First-principles data

Task: estimate the r²SCAN result for PaSi2 [P6/mmm].
Answer: electric field gradient V_zz at Si -2.25 ×10²¹ V/m² and asymmetry parameter of the electric field gradient at Si 0.00

Task: estimate the r²SCAN result for Mg14InSn [P4/mmm].
Answer: elastic constant C11 79.1 GPa, elastic constant C12 20.9 GPa, elastic constant C13 28.2 GPa, elastic constant C33 70.4 GPa, elastic constant C44 25.1 GPa and elastic constant C66 19.0 GPa

Task: estimate the r²SCAN result for ScCuAuGa [F-43m].
Answer: CIE L* 82, redness (a*) 2, color parameter b* 14 and C* 14

Task: estimate the r²SCAN result for Sc2MgPd2 [P4/mbm].
Answer: spectral width of the indefinite-permittivity range 0.00 eV and mean interband ε″ (800–2500 nm) 41

Task: estimate the r²SCAN result for LiBiHgF6 [P-31c].
Answer: electronic band gap at the r2SCAN level without SOC 3.24 eV

Q: What does r²SCAN give for CaLa2PdPt2Sn3 [Amm2]?
A: The number of electrons in occupied 5d states per La atom is 2.2, the occupied La 5d band center relative to the Fermi level is -2.66 eV, the number of electrons in occupied 4f states per La atom is 0.2, the occupied La 4f band center relative to the Fermi level is -2.04 eV, the number of electrons in occupied 4d states per Pd atom is 9.3 and the occupied Pd 4d band center relative to the Fermi level is -3.49 eV.

Q: What does r²SCAN give for CaPd2Au10 [Fmmm]?
A: The resistivity × MFP, worst axis is 19.2 ×10⁻¹⁶ Ω m².

When CoSbS (Pbca) is measured, the density is 7.1 g/cm³ (paracostibite, X-ray density from cell).
Q: What does r²SCAN give for paracostibite cobalt antimony sulfide?
A: The modulus of elasticity in shear is 87.3 GPa, the Young's modulus of elasticity is 210 GPa, the Poisson's coefficient ν is 0.20, the crystal density is 6.99 g/cc, the bulk modulus under hydrostatic loading is 116 GPa and the universal elastic anisotropy index is 0.10.

Task: estimate the r2SCAN+U result for Bi11Co2O20 [P1].
Answer: effective density of states in the valence band at 300 K 2.7e+19 per cm³, splitting between the top valence band and the next same-spin band 0.07 eV and magnitude of the VBM offset between spin channels 0.07 eV

Task: estimate the r²SCAN result for Sc2CuAg3 [P4mm].
Answer: bulk modulus B 102 GPa

Task: estimate the r2SCAN+rVV10 shifted to the HSE06 gap result for Hg2GeSe4 [I-4].
Answer: calculated absorption onset relative to the band gap 0.05 eV, threshold energy for direct absorption of 10 per micrometer 2.42 eV, optical absorption coefficient for vertical transitions at a wavelength of 589 nm 6.2 per μm and ideal solar cell efficiency for a 0.5 μm thick absorber with direct absorption only 31.1 %

Q: What does r²SCAN give for Sc2Ir3Al9 [C2/c]?
A: The unscreened plasma frequency is 3.32 eV, the rms electron group velocity at E_F is 4.54 ×10⁵ m/s, the product of electrical resistivity ρ and carrier mean free path λ is 21.9 ×10⁻¹⁶ Ω m², the plasma frequency along the direction where it is lowest is 2.24 eV, the Drude plasma energy (maximum over directions) is 3.81 eV and the ρλ product along the best axis is 17.3 ×10⁻¹⁶ Ω m².